gaseous Mo(vtms)(CO)4, name: tetracarbonyl(vinyltrimethylsilane)molybdenum | ωB97M-V//ωB97X-D3(BJ) (remark: not checked against measurements; far from the other functionals; a structure keeps a stray imaginary mode) | adiabatic IP 7.04 eV
MoSe2 (2H polytype, P63/mmc) containing 3.2×10²⁰ Sb atoms per cm³ on 1% of its Se lattice sites, non-SOC calculation, bulk layered phase, ordered array of charge-neutral dopants, undoped lattice constants from r2SCAN+rVV10 | LAK on r2SCAN+rVV10 geometries (remark: not checked against measurements) | rms hole–impurity matrix element times supercell volume at momentum transfer 0.44 Å⁻¹, 0.25 eV from the band edge 99 eV Å³
zircon (ZrSiO4), Pd_i migration, path: the lowest for long-range travel along one line, charge 0 | DFT-r2SCAN (remark: a rival form or path lies close; it may have changed its form; not checked against measurements) | activation energy for migration under +2% biaxial strain in the (001) plane 0.060 eV
the first transition state in the aqueous cleavage of the In-O bond of In(OH)2(H2O)-OSn(OH)3 (a cluster model of an oxide of In, Ga, Zn or Sn, such as IGZO or ITO) by oxalic acid, 3 further explicit waters, etchant at 1 mol/L, a path on which the metal first binds the new group; at this point: In-O forms | ωB97M-V/SMD//B3LYP-D4 | Wiberg bond order of the In–O bond being formed 0.09
amorphous SiO2 with 4.1 OH per nm², band of the antisymmetric Si-O stretch of OH bonded to Si (one mode per cell) at the reacting site before the step (O)2Hf(NEtMe)2* + H2O → (O)2Hf(NEtMe)(OH)* + HNEtMe (earlier: Hf(NEtMe)4 binds at O-H and loses NEtMe as HNEtMe, then the grafted group loses NEtMe as HNEtMe to another O-H), 1.5 nm² cell | r2SCAN+rVV10 (remark: such values missed their lab check in r2SCAN+rVV10; one small patch, and a learned potential made the glass) | harmonic wavenumber 1018 cm^-1
MoO2(acac)2 adsorbed on Mo(321) precovered with 5.4 CO per nm², 1.67 nm² cell, acac: acetylacetonate | rev-vdW-DF2 | longest C-O bond length in the adsorbate 1.40 angstrom
amorphous In-Ga-Zn oxide (In:Ga:Zn = 5:1:6), O atom (neighbours In at 2.11 Å (which has 5 O), In at 2.16 Å (5 O), In at 2.19 Å (6 O), Zn at 2.19 Å (5 O)), defect-free, quenched sample 5, 1 eV broadening, energy scale calibrated to ZnO's measured peak | r2SCAN with half a core hole (remark: not checked against measurements; a learned potential made the glass) | O K-edge σ_abs at peak 1 of 2 1.49 Mb | O K-edge XAS intensity at the top of peak 2 of 2 (as a cross section) 0.87 Mb
a single Pt adatom at an A step (with a square microfacet) of Ru(0001) | transition-state theory on PBEsol (remark: the same calculation in r2SCAN+rVV10 missed its lab check on barriers) | hop frequency per pathway for crossing the descending step at 25 °C 3.3 s⁻¹ | hop frequency per pathway for crossing the descending step at 100 °C 750 s⁻¹ | hop frequency per pathway for crossing the descending step at 250 °C 370000 s⁻¹ | hop frequency per pathway for crossing the descending step at 400 °C 1.1e+07 s⁻¹
Zn4SeS3 [P-43m], B on S's site, an ordered alloy | DFT-HSE06 (remark: a charge may not be stable; an unsure finite-size correction; the host's gap may be too narrow) | (+5/+3) CTL above the VBM 0.21 eV | (+5/+3) CTL below the CBM 2.82 eV
GaN [P63mc], cleavage through a sheet of interstitial H in the (10-10) plane, wurtzite structure, 6.04 H per nm² or 1 per primitive cell of the plane, neutral cell, cut between atomic planes 1.84 Å apart, with Ga and N outermost on both sides | DFT-r2SCAN (remark: on a k-mesh that may miss the band edges) | calculated Eg with the two halves rigidly pulled apart by 0.25 Å 0.00 eV | calculated Eg with the two halves rigidly pulled apart by 0.45 Å 0.00 eV | calculated Eg with the two halves rigidly pulled apart by 0.65 Å 0.00 eV | calculated Eg with the two halves rigidly pulled apart by 0.9 Å 0.00 eV | calculated Eg with the two halves rigidly pulled apart by 1.4 Å 0.00 eV | calculated Eg with the two halves rigidly pulled apart by 2.2 Å 0.00 eV
amorphous Ga2O3, O atom (bonded to 3 Ga; 2.49 Å from the defect) at an O vacancy holding one H (charge +1; as H on metal; the missing O was bonded to 3 Ga; nearest metals Ga at 1.8 Å, Ga at 2.1 Å, Ga at 2.4 Å, Ga at 3.2 Å and Ga at 3.5 Å) | LAK on r2SCAN geometries (remark: such values missed their lab check; a learned potential made the glass) | ¹⁷O NMR quadrupolar coupling parameter C_Q 6.15 MHz
wurtzite AlN [P63mc], substitutional Li on the Al site complexed with a N vacancy defect (Li_Al–Vac_N), charge 0, spin 1/2, about Cs symmetry, nucleus: Al with 4 N at 1.86 to 1.91 Å, 3.0 Å from the atom with the most spin, mean of 2 alike | DFT-HSE06 (remark: rough, as it's sensitive to the k-mesh; the isotropic part lacks core polarization) | smallest-magnitude principal value of the ²⁷Al hyperfine tensor 9.92 MHz | aluminum-27 A-tensor principal value ranked second by magnitude 10.0 MHz | aluminum-27 A-tensor principal value with the largest magnitude 12.4 MHz
Ru2Al3 [I4/mmm], dissolved Ir, rich limits set by the pure elements or spontaneous vacancies, ignoring other compounds | optB86b-vdW on r2SCAN geometries (remark: the same calculation in r2SCAN missed its lab check) | activation energy for Ru-vacancy-mediated diffusion at equilibrium under Ru-rich conditions, referenced to the most stable site 5.65 eV | equilibrium Ea for Ru-vacancy-assisted diffusion from the ground-state site, Al-rich 3.98 eV
the transition state of the gas-phase ligand exchange Ni(EtCp)2 + AlCl3 → Ni(EtCp)Cl + Al(EtCp)Cl2, triplet path, step 1 of 2 | ωB97X-D3(BJ) | magnitude of the imaginary vibrational frequency 62 cm^-1 | Hirshfeld partial charge summed over the first reactant's atoms 0.33 e | Nα − Nβ on the first reactant fragment 1.97
gaseous BMe2(NiPr2), name: (diisopropylamino)dimethylborane | ωB97M-V//ωB97X-D3(BJ) | change in cation energy upon geometry optimization from the neutral structure -0.66 eV
single O vacancy near where noncrystalline Al2O3 meets the (11-20) face of ZnO, 0.5 Å into ZnO from interface 1, local environment 1 Al + 3 Zn | HISS (remark: one site in one model; the same calculation in HSE06 missed its lab check) | effective correlation energy U for defect charge q = +1 -0.36 eV
gaseous NBr, name: nitrogen monobromide | G0W0@ωB97X-D3(BJ)//ωB97X-D3(BJ) (remark: not checked against measurements) | electron binding energy of occupied level 7, numbered downward from the highest with degenerate levels taken together 22.8 eV | electron binding energy of occupied level 8, numbered downward from the highest with degenerate levels taken together 27.5 eV | electron binding energy of occupied level 9, numbered downward from the highest with degenerate levels taken together 28.9 eV
gaseous AsMe2(OSiMe3), name: dimethyl(trimethylsiloxy)arsine | CCSD(T)//ωB97X-D3(BJ) (remark: not checked against measurements; the ion is at best metastable) | adiabatic EA (anion relaxes to weakly associated fragments) -0.29 eV | E(neutral) − E(anion) at the optimised anion geometry (weakly bound fragments) 1.91 eV
cubic zinc-blende GaN with 4.17% of the cations substituted by Zn and 4.17% by Ge, cell and ions relaxed to zero stress, single Ga44Zn2Ge2N48 SQS cell | r2SCAN+rVV10 | Q_Bader(Ga), mean 1.66 e | Q_Bader(Ge), mean 2.06 e | Q_Bader(Zn), mean 1.11 e | Q_Bader(N), mean -1.65 e
bare monoclinic HfO2(-111), N atom (bonded to 2 C and Ta, and to Hf of the surface; one of 2 alike) of intact adsorbed Ta(NMe2)5, coverage 0.76 per nm² | r2SCAN ΔSCF on r2SCAN+rVV10 geometries (remark: not checked against measurements; partly dissociated, with a bond stretched by over 18%) | N 1s core-level shift referenced to N with 2 C neighbours and one Ta neighbour in Ta(NMe2)5 vapour, averaged over 5 such atoms -0.06 eV | initial-state effect on the N 1s CLBE shift, referenced to N bonded to 2 C and Ta in Ta(NMe2)5 vapor, mean over 5 such atoms 0.93 eV | screening contribution to the N 1s binding-energy shift relative to N bonded to 2 C and Ta in pentakis(dimethylamido)tantalum vapour, averaged over 5 such atoms -0.99 eV
amorphous ternary oxide containing gallium and zinc in a mole ratio of 2 to 1, O atom (of a hydroxyl; neighbours Ga at 1.99 Å (which has 5 O), Ga at 2.01 Å (5 O); H at 0.966 Å; 0.97 Å from the defect) at interstitial H (charge -1; as a hydroxyl; nearest metals Ga at 2.5 Å, Ga at 2.5 Å, Ga at 2.6 Å, Ga at 3.0 Å and Ga at 3.1 Å) | DFT-r2SCAN (remark: such values missed their lab check; a learned potential made the glass; metals trap two of the electrons; includes a lasting rearrangement of the glass) | ¹⁷O NMR quadrupolar coupling parameter C_Q -7.09 MHz | EFG asymmetry parameter η 0.38
dissociation of adsorbed SiCl2I2 into adsorbed SiCl2I and I on Ni/Si-terminated NiSi(010) (b < a < c setting) | harmonic transition-state theory on RPBE//rev-vdW-DF2 (remark: the reactant is unbound in this method, so this means little) | log10 of the forward rate constant in s⁻¹ at 200 °C 10.4 | log10 of the forward rate constant in s⁻¹ at 300 °C 10.8 | log10 of the forward rate constant in s⁻¹ at 400 °C 11.1
attack by H2O2, with retention of its O–O bond, that ruptures the Sc–O bond of a ScF2(H2O)-OSc(OH)2(H2O) cluster representing Sc2O3 in aqueous medium, pathway with the entering group first bound to the metal, at 1 M etchant with 3 more explicit waters | ωB97M-V/SMD//B3LYP-D4 (remark: this method missed its lab check; includes the metal's uptake of water; the metal may hold too few waters; forms with a further bridge, which can be much lower, were left out) | electronic energy of the entrance-channel complex relative to the separated-reactant asymptote -161.3 kJ/mol | electronic energy of TS1 (Sc–O bond formation) relative to the isolated reactants -142.1 kJ/mol | electronic energy change from the separated reactants to the first intermediate (metal bearing a new group other than water, bond still intact) -156.8 kJ/mol | electronic energy change from the isolated reactants to transition state 2 (hydrogen transfer) -151.2 kJ/mol | ΔE_elec (separated reactants → Int2, bond intact, new metal-bound group other than H2O) -173.3 kJ/mol | electronic energy change from the separated reactants to transition state 3 (hydrogen transfer) -161.6 kJ/mol
reaction MoH2Cp2* → MoH2(Cp)* + (Cp)* on Si-terminated tetragonal MoSi2(112) precovered with 6.1 Cl per nm², surface cell area 1.65 nm² | rev-vdW-DF2 (remark: the surface itself rearranges; the layer rearranges into a higher form than its reference, and a lower one may exist; the search may have missed a lower arrangement of the layer; may include a further rebuilding of the surface; DFT didn't follow the whole path) | TS Mo···C distance (bond cleavage) 2.98 angstrom | magnitude of the imaginary frequency at the transition state in the rigid-slab approximation 173 cm^-1 | net charge on the adsorbate at the saddle point (Bader partitioning) -0.42 e | ΔZPE‡ (forward) -0.09 eV